We ran DSH on cadmium at the nickel position in 2H-barium nickelate (on 1 of 6 sublattice sites) and found that its calculated ε(lowest unoccupied) − ε(highest occupied) is 1.353 eV, its total magnetic moment per cell is 2 μ_B and its maximum local spin moment is 1.038 μ_B.
We ran HSE06 on a neutral arsenic-on-zinc antisite defect in rhombohedral CaZnAsH (R-3m, rhombohedral) (56-atom host supercell) and found that its calculated ε(lowest unoccupied) − ε(highest occupied) is 0.582 eV, its total magnetic moment per cell is 1 μ_B and its maximum local spin moment is 0.137 μ_B.
We ran N12 on stannite-type copper cobalt tin selenide and found that its calculated ε(lowest unoccupied) − ε(highest occupied) is 0.027 eV.
When tellurium at the iodine position in trigonal ThPbI6 (P-31c, trigonal) (on 1 of 24 sublattice sites) is calculated with Hartree-Fock, the calculated ε(lowest unoccupied) − ε(highest occupied) is 7.157 eV.